Simulation summary

Task: estimate the DFT-r2SCAN result for Zr2RhGe2 (space group C2/m).
Answer: mean interband ε2 from 800 to 2500 nm 27

Task: estimate the DFT-r2SCAN result for MgGaAl (space group Pnma).
Answer: mean interband ε2 from 800 to 2500 nm 45

Task: estimate the DFT-r2SCAN result for BaPtAl4 (space group Pmma).
Answer: mean interband ε2 from 800 to 2500 nm 27

Task: estimate the DFT-r2SCAN result for ScHfNi2Ga4 (space group Amm2).
Answer: mean interband ε2 from 800 to 2500 nm 27

Q: What does DFT-r2SCAN give for L10 PdCd?
A: The mean interband ε2 from 800 to 2500 nm is 14.

Task: estimate the DFT-r2SCAN result for PdPtAg4 (space group Pmmm).
Answer: mean interband ε2 from 800 to 2500 nm 23

Task: estimate the DFT-r2SCAN result for Pt7InSn2Bi2 (space group I4/mmm).
Answer: mean interband ε2 from 800 to 2500 nm 39

Q: What does DFT-r2SCAN give for LaTiAs (space group P4/nmm)?
A: The mean interband ε2 from 800 to 2500 nm is 30.